La3RhAl3Sn2 (No. 157), antimony substitutional on tin, on 1 of 6 sublattice sites by DFT (r2SCAN) → ΔE_sub -0.5 eV
IrNiSi (F-43m), (110) surface, 7.7 Å film by DFT (PBEsol) → density of states within about 0.2 eV of the Fermi energy 0.653 states/eV per atom
ScIrGa (Pnma), (100) surface, 9.5 Å film by HISS → theoretical VBM–CBM gap 0.0 eV
Ba2MgAl3Ge4 (No. 115), neutral aluminum vacancy (4-fold site), 30 atoms per supercell, pure elements as reference by DFT (r2SCAN) → formation energy E_f -0.5 eV
MgIrGe (P4/nmm), (100) surface, 10.2 Å film by DFT (PBEsol) → vacuum work function 4.3 eV
Y4IrSi7 (No. 65), small pair separation by DFT (r2SCAN) → d_min(Ir–Ir) 2.544 Å
Y2SiS (No. 141) by DFT (r2SCAN) → density of states within about 0.4 eV of the Fermi energy 0.215 states/eV per atom, G_H 54.55 GPa, Young's modulus (Voigt–Reuss–Hill average) 132.9 GPa, elastic stiffness constant C11 190.5 GPa, elastic stiffness constant C12 25.52 GPa, elastic stiffness constant C13 23.83 GPa
AgMnInTe3 (P1) by M06-SX → theoretical maximum bandgap in the neighbourhood of the Fermi energy 1.421 eV, theoretical ε(lowest unoccupied) − ε(highest occupied) 1.421 eV, largest single-site spin moment (m_max) 4.520 μ_B
ordered Hf0.5Zr0.5STe, neutral hafnium vacancy in a sheet, 36 atoms per supercell, pure elements as reference by hybrid DFT (HSE06) (remark: doubtful: it includes the strain energy of another functional's geometry) → formation energy E_f 6.9 eV
MnPdGa2 (110) surface (No. 123), 5.9 Å thick film by DFT (r2SCAN) → magnetic moment 0.9 Bohr magnetons per atom
Ga6P4AsSb (No. 156), neutral arsenic on the phosphorus site (site 3 of 4), cell size N_atoms = 36 by DFT (PBEsol) → theoretical ε(lowest unoccupied) − ε(highest occupied) 0.000 eV
TiPdPb (No. 216), gallium substitutional on lead, on 1 of 8 sublattice sites by hybrid DFT (HSE06) → theoretical ε(lowest unoccupied) − ε(highest occupied) 0.000 eV
CsNaZnS2, (001)-oriented film, roughly 8 angstroms thick, using the ordered phase's crystallographic axes by DFT (PBEsol) → a-axis lattice constant 7.693 Å, lattice parameter b 12.15 Å, mean NN distance 2.577 Å, vertical distance between the top and bottom atoms 7.129 Å
Sc3Au2Ga4 (001) surface (No. 12), 21.9 Å thick film by DFT (r2SCAN) → surface energy 1.1 J m-2
Fe2Co2Al (0001) surface (No. 166), 4.1 Å thick film by DFT (r2SCAN) (remark: doubtful: it includes the strain energy of another functional's geometry) → surface energy 2.7 J m-2
Na2ScSbSe2S2 (No. 10) by DFT (PBEsol) (remark: doubtful) → conduction-band effective mass 0.70 mₑ